We ran DFT (r2SCAN) on Mg4ZnS5 (P21) and found that its formation energy is -1.52 eV/atom.

We ran DFT (r2SCAN) on Sc2HfN3(130) (Immm) and found that its surface energy is 1.53 J/m2.